Compound & Symmetry & Method & Density of states N(E) averaged over approximately E$_F$ ± 0.4 eV [states/eV per atom] \\
\hline
tetragonal Ca$_2$Pt$_3$PdAl$_4$ & P$\bar{4}$m2 & hybrid DFT (HSE06) & 0.391 \\